Simulation summary

With r²SCAN+D3(BJ)-ATM, we obtain for rhombohedral Ca2In4S7O (R3m, No. 160) an average electron effective mass of 0.29 m0. With AM05, we obtain for MgLu2GeO6 (R-3) an average electron effective mass of 0.38 m0. With DFT-r2SCAN, we obtain for tetragonal intermetallic CsRbCa2Bi2 (P4mm, No. 99) an average electron effective mass of 0.19 m0. With MS-B86bl, we obtain for tetragonal Au2BrI (P4_2cm, No. 101) an average electron effective mass of 0.54 m0.